DFT results

(010) monoclinic TiWAl6 surface (space group C2/m), 9.5 Å thick layer
functional: DFT-PBE
mean nearest-neighbour (NN) spacing: 2.667 Å
geometric slab thickness excluding atomic radii: 7.753 Å
smallest interatomic separation: 2.561 Å